DFT results

## PbHgTe2 in No. 156, 2D slab, thickness 1 layer
DFT-LDA results
conduction band minimum below the vacuum level: 4.99 eV

## Fe2CoNiB2 in Fmm2, (110) surface, 7.2 Å film
DFT (PBE) results
mean nearest-neighbor separation: 2.035 angstrom
separation of the film's two opposite outermost atomic planes: 6.416 angstrom
shortest interatomic distance d_min: 1.916 angstrom

## zinc-blende ZnSe in No. 216, (110) facet, 12.0 Å thick film
DFT (PBE) results
surface energy per unit area: 0.38 J/m^2
lab value: surface energy = 0.6 J/m² ((110) face, fracture energy, fracture experiments)

## ZrNiSi2 in No. 31
PET-OMat-S (machine-learned potential) results
minimum optical phonon frequency ω_min at the Γ point (imaginary modes negative): 104.3 cm^-1

## RbKCu2O4 in Amm2, (010) surface, 4.7 Å film
DFT (PBEsol) results
mean nearest-neighbor separation: 2.005 angstrom
separation of the film's two opposite outermost atomic planes: 3.136 angstrom
shortest interatomic distance d_min: 1.814 angstrom

## orthorhombic PtSi in Pnma, (001) surface, 8.9 Å film
DFT (PBEsol) results
workfunction: 4.84 eV
lab value: PtSi (Pnma): work function = 4.97 eV

## Li2TaNbO6 in No. 146, Zr-on-Ta substitution (Zr_Ta), 1-in-4 replacement
WC results
remark: doubtful: it includes the strain energy of another functional's geometry
substitutional energy: 1.61 eV

## ZrTiN2Cl2 in No. 10
PET-OMAD-S+D3(BJ) (machine-learned potential) results
minimum optical phonon frequency ω_min at the Γ point (imaginary modes negative): 97.67 cm^-1

## Mg4SSe2Te in No. 8, neutral Li in an interstitial position (Li_i), 32-atom host supercell, chemical potentials taken from the elemental phases
DFT-LDA results
remark: doubtful: it includes the strain energy of another functional's geometry
formation energy E_f: 0.21 eV

## Al5PAs4 in Cm
DFT (PBE) results
remark: doubtful: it includes the strain energy of another functional's geometry
E_form: -0.51 eV/atom

## InAgTe2 in No. 113, (100) facet, 11.0 Å thick film
PET-OMat-S (machine-learned potential) results
surface energy per unit area: 0.11 J/m^2

## manganese diboride in No. 191, neutral vacancy on the Mn sublattice (V_Mn), 24 atoms/cell
DFT (PBEsol) results
density of electronic states g(E) within roughly 0.4 eV on either side of the Fermi level: 0.323 states/eV per atom
spin polarisation of the electronic states near the Fermi level: 18.97 %
cell spin magnetic moment: 3.668 Bohr magnetons
maximum local spin moment: 2.252 Bohr magnetons